DFT results

Be4SeS3 (P-43m) / r²SCAN+rVV10 / G-modulus: 67 GPa / Young modulus: 162 GPa
Hf3TiN4 (I4/mmm) / DFT (PBEsol) / net spin moment: 0.00 Bohr magnetons per atom
Bi2MoO6 (Pca21), (131) surface / r²SCAN+U / γ_surf: 0.56 J m-2
CuAu2VTe4 (P-42m) / DFT (r2SCAN) / cell volume per atom: 28.8 A^3/atom
Cs4BaP (No. 129) / DFT (r2SCAN) / formation energy: -0.41 eV atom⁻¹
Cs8AuTl6In5 (R-3c), temperature: 300 / r²SCAN+rVV10 / r2SCAN BTE lattice thermal conductivity along c at 300 K: 0.21 W/(m K)
Ti2Nb2C3Cl2 (R3m) / isotropic Eliashberg theory in r²SCAN / T_c (isotropic Migdal–Eliashberg): 1.0 K
Na3BaCa3 (P-6m2) / DFT (r2SCAN) / formation energy: 0.04 eV atom⁻¹
LaNiSn2 (No. 63) / DFT (r2SCAN) / G-modulus: 39 GPa / Young modulus: 101 GPa
Ni2HgCd (Fdd2) / DFT (r2SCAN) / G-modulus: 32 GPa / Young modulus: 88 GPa
KNbS2 (No. 187) / r²SCAN+rVV10, without spin-orbit coupling, at 300 K / DOS effective mass of electrons m_de: 4.10 m_0 / valence-band DOS effective mass: 0.57 m_0
LiAgGa2Se4 (I-4) / HSE06+D3 / formation energy: -0.79 eV atom⁻¹
(001) 1T'-molybdenum ditelluride surface / r²SCAN+rVV10 / γ_surf: 0.18 J m-2
(20-1) CsTl3Sn4S6 surface (No. 2) / r²SCAN+rVV10 / γ_surf: 0.32 J m-2
Ba3Be4Si4B4O21 (No. 31) / r²SCAN, of the electrons alone, at long wavelengths / birefringence: 0.011 / refraction index: 1.731
normal spinel magnesium gallate / GW (G₀W₀@r²SCAN) / calculated energy band gap: 6.01 eV
phe-beryllium phosphorus nitride, temperature: 300, grain: 20, mass of: Be, mass: 31.0 / Boltzmann equation in r²SCAN, with Be's mass set to 31 / coherence fraction κ_C/(κ_P + κ_C) at 300 K from r2SCAN BTE calculations with one element's mass modified: 1.37 % / four-phonon contribution to the total scattering rate of heat-carrying phonons at 300 K with one element's mass modified (BTE, r2SCAN): 1.6 % / κ-weighted median phonon MFP at 300 K with mass substitution on one element (Boltzmann transport, r2SCAN meta-GGA): 310.6 nm / κ_L along a at 300 K (BTE, r2SCAN, one element's mass modified): 56.39 W/(m K) / κ_L along b at 300 K (r2SCAN, phonon BTE, modified mass for one element): 56.39 W/(m K) / lattice thermal conductivity along the c axis at 300 K (BTE, r2SCAN, one element's mass modified): 90.61 W/(m K)
BiV2SbO8 (No. 5), carriers: holes / hybrid DFT (HSE06) / HSE06 hole effective mass along the lightest direction: 0.78 m_0 / largest eigenvalue of the HSE06 hole effective mass tensor: 3.19 m_0 / assured DOS mass m_d* for holes from HSE06: 3.00 m_0 / N_v*K* for holes (HSE06): 6.0 / assured hole Fermi surface complexity factor (HSE06): 3.3 / minimum vertical separation between the two highest valence bands near the VBM (HSE06): 0.86 eV
cristobalite-like germanium diselenide (No. 122) / hybrid DFT (HSE06) / calculated min. direct gap: 2.71 eV / calculated SOC-corrected band gap: 2.30 eV [observed: GeSe2 (P21/c): band gap 2.5 eV (crystalline); GeSe2 (amorphous, glass): optical gap 2.24 eV (approximate)]
WB2S4 (No. 160), temperature: 300 / Boltzmann equation in r²SCAN+rVV10 / isotropic average of the lattice thermal conductivity tensor at 300 K (Boltzmann transport, r2SCAN meta-GGA): 127.79 W/(m K) / mean relative phonon linewidth at 300 K (dispersion-corrected r2SCAN): 0.2 % / r2SCAN BTE coherent share of κ_lat at 300 K: 0.00 %
Cs3InSb2 (No. 12), nonmagnetic calculation / r²SCAN+rVV10 / theoretical density: 4.78 g/cm3 / cohesive energy of the solid: 2.37 eV atom⁻¹
NpWO6 (No. 75) / r²SCAN+U / theoretical density: 7.02 g/cm3 / energy relative to the most stable decomposition products: 45 meV/atom
Zn2AuAlTe4 (No. 121) / DFT (r2SCAN) / net spin moment: 0.00 Bohr magnetons per atom
Rh2Si (P-62m), (20-21) surface / DFT (r2SCAN) / WF: 4.72 eV